Computed values

compound  symmetry  system  functional  remark  ΔE_f [eV]
Pd4MgSb  C2/m  neutral palladium monovacancy (next to 3 Mg, 7 Pd and 2 Sb), 36-atom cell, μ_i = μ_i(pure element)  hybrid DFT (HSE06)  doubtful: it includes the strain energy of another functional's geometry  0.9
SnV2O6  P-31m  neutral tin self-interstitial, 27-atom cell, μ_i = μ_i(pure element)  vdW-DF2  doubtful  5.6
ZnHg6CdS8  P-42m  neutral mercury monovacancy (site 1 of 3), 32-atom cell, μ_i = μ_i(pure element)  r2SCAN+SOC  doubtful: it includes the strain energy of another functional's geometry  2.8
Hf3S2SeTe3  P31m  neutral Se-on-Te antisite, 27-atom cell, from the pure elements  r2SCAN+D3(BJ)  -  -0.9
GaB3N2P2  Cm  neutral gallium-on-phosphorus antisite (next to 3 B), 32-atom cell, μ_i = μ_i(pure element)  r2SCAN+SOC  doubtful: it includes the strain energy of another functional's geometry  1.4
FeHfB4  Cmmm  neutral carbon interstitial, 24-atom cell, μ_i = μ_i(pure element)  DFT (r2SCAN)  -  5.1
Cr2ScRbO8  C2/m  neutral chromium self-interstitial, 36-atom cell, μ_i = μ_i(pure element)  DFT (r2SCAN)  doubtful  -0.7
Hg3CdSeTe3  Amm2  neutral mercury-on-selenium antisite, 32-atom cell, μ_i = μ_i(pure element)  PET-OMAD-S (machine-learned potential)  -  1.6
Sn4AgAuPd2  P2/m  neutral gold-on-tin antisite (next to 1 Ag, 2 Au and 3 Pd), 32-atom cell, μ_i = μ_i(pure element)  hybrid DFT (HSE06)  doubtful: it includes the strain energy of another functional's geometry  1.0
Na2InBiI6  R3  neutral In-on-Na antisite (site 1 of 2), 40-atom cell, from the pure elements  r2SCAN+D3(BJ)  -  2.2
GaInPAs  P-4m2  neutral arsenic-on-phosphorus antisite (next to 4 Ga), 32-atom cell, μ_i = μ_i(pure element)  DFT (r2SCAN)  -  0.0
TiP2S6  R3  neutral lithium interstitial, 36-atom cell, μ_i = μ_i(pure element)  DFT-PBEsol  doubtful: it includes the strain energy of another functional's geometry  -2.1
AsP  P3m1  neutral oxygen interstitial, supercell of 36 atoms, under arsenic-rich conditions  HSE06+D3(BJ)  doubtful: it includes the strain energy of another functional's geometry  0.1
Cd2Mg2S3Se  Cmmm  neutral hydrogen interstitial, 32-atom cell, μ_i = μ_i(pure element)  DFT-PBEsol  -  1.0
Cu2NiSi  I-4m2  neutral nickel monovacancy, 32-atom cell, μ_i = μ_i(pure element)  DFT (LDA)  doubtful: it includes the strain energy of another functional's geometry  1.2
NbTi2Zr2N5  R3m  neutral zirconium monovacancy (site 2 of 2), 40-atom cell, μ_i = μ_i(pure element)  DFT (r2SCAN)  doubtful: the cells may differ in a second way, such as a distortion that only some of them made, so their differences needn't come from the stated change  2.4
In8Te3Se2S3  Cm  neutral Se vacancy (site 1 of 2), 48-atom cell, from the pure elements  optB88-vdW  doubtful: it includes the strain energy of another functional's geometry  0.9
AuHS  Aem2  neutral S-on-Au antisite, 48-atom cell, from the pure elements  rVV10  -  1.2
Pb4SSeTe2  Pm  neutral sulfur-on-selenium antisite, 32-atom cell, μ_i = μ_i(pure element)  hybrid DFT (HSE06)  doubtful: it includes the strain energy of another functional's geometry  0.2
Tl2Li3Br5  C2/m  neutral bromine monovacancy (site 3 of 3), 30-atom cell, μ_i = μ_i(pure element)  DFT (r2SCAN)  -  3.6
Ru2YbSi2  I4/mmm  neutral ytterbium monovacancy, 25-atom cell, μ_i = μ_i(pure element)  DFT (r2SCAN)  doubtful  4.4
InGaPSb  I212121  neutral Sb-on-P antisite, 32-atom cell, from the pure elements  DFT-PBEsol  -  0.6
TiZrHf2S8  P3m1  neutral zirconium-on-hafnium antisite (site 1 of 2), 36-atom cell, μ_i = μ_i(pure element)  r2SCAN+D3(BJ)  -  0.1
Ti5NbO12  C2/m  neutral hydrogen interstitial, 36-atom cell, μ_i = μ_i(pure element)  optPBE-vdW  doubtful: it includes the strain energy of another functional's geometry  0.8
GaIn2PAs2  P3m1  neutral gallium monovacancy (next to 3 As and 1 P), 48-atom cell, μ_i = μ_i(pure element)  MACE-MPA-0+D3(BJ) (machine-learned potential)  -  2.7
Ca5SbP2  I4/mcm  neutral calcium self-interstitial, 32-atom cell, μ_i = μ_i(pure element)  PET-OMat-S (machine-learned potential)  -  2.5
ScRu2Ga2  P4/mbm  neutral Sc-on-Ru antisite, 30-atom cell, from the pure elements  DFT-PBEsol  doubtful: the cell's symmetry or starting geometry may have kept it from a lower structure  0.5
Pb3Fe2TaO9  P-3m1  neutral lead monovacancy (site 2 of 2), 30-atom cell, μ_i = μ_i(pure element)  DFT (r2SCAN)  doubtful  3.5
Ga4SrO7  Pmn21  neutral gallium monovacancy (site 1 of 2), 48-atom cell, μ_i = μ_i(pure element)  DFT (r2SCAN)  -  8.8
ordered Sn0.125Ge0.125Si0.75  P3m1  neutral germanium-on-silicon antisite (site 4 of 6), 32-atom cell, μ_i = μ_i(pure element)  r2SCAN+SOC  doubtful: it includes the strain energy of another functional's geometry  0.0
Hg2Cd5MgTe8  Pm  neutral tellurium monovacancy (site 5 of 8), 32-atom cell, μ_i = μ_i(pure element)  DFT-PBEsol  -  0.6
Pt2Au13  P-1  neutral Au vacancy (site 6 of 7), 30-atom cell, Au-rich  DFT-PBEsol  -  0.8